Simulation summary

formula; symmetry; case; theory; remark; calculated bandgap energy [eV]
As1 Rh1 V1; -; (100) film, approximately 12 Å thick, with Sb on the outermost As sites; r2SCAN meta-GGA; doubtful; 0.00
C2 N1 Ti9 Zn3; P-3m1, trigonal; -; SG4; -; 0.00